Calculations on Ag₁₅CdMnIn₁₅Se₁₆S₁₆ [P2] with r²SCAN+rVV10 (remark: the magnetic order is undecided) yield a largest atomic moment of 4.22 μB, a magnetisation of 0.04 T and a lead of parallel spins over the best other order of 0.0 meV per magnetic atom. With r2SCAN, we obtain for MnScHf3N5 [P3m1] a shear modulus of 115 GPa and a Young's modulus of 293 GPa. With r2SCAN, we obtain for the (010) surface of zirconium monosilicide [Cmcm] a work function of 4.50 eV. With r2SCAN, we obtain for a neutral O vacancy (VO) in CeIn₅(BO₃)₆ [P-3] a change of the net moment by a vacancy of 0.00 μB. Calculations on LuScTi₄Ni₈Pd₁₀ [P4/mmm] with r2SCAN yield a bulk modulus of 183 GPa. Calculations on LiV2Mo2O8(AsO4) [P21/c] with r²SCAN+rVV10 yield a computed band gap of 0.68 eV. With HSE06, we obtain for BaPbO2 [P21/c] a computed band gap of 2.87 eV. With HSE06, we obtain for Ba₂LuGaSe₅ [Cmc2₁] a computed least direct gap of 2.01 eV, a computed band gap with spin-orbit coupling of 1.86 eV, a density of 5.74 g/cm³ and an energy above competing phases of 8 meV/atom. With r2SCAN, we obtain for TiTaAuN [P-3m1] a density of 13.09 g/cm³, an energy above competing phases of 67 meV/atom, a cohesive energy of 6.20 eV/atom and a states at Fermi level of 0.65 per eV per atom. Calculations on tungsten trioxide [P-3] with HSE06 yield a computed band gap of 3.44 eV. In the lab, WO3 (phase not stated) shows a band gap of 2.8 eV (orthorhombic). Calculations on Ba₂Th₂ScSb₃S₂ [I4/mmm] with r²SCAN+rVV10 yield a shear modulus of 34 GPa and a Young's modulus of 87 GPa. Calculations on the (011) surface of RhCdSn [Fddd] with r2SCAN yield an adsorption energy of whole H2 in r2SCAN of -0.40 eV.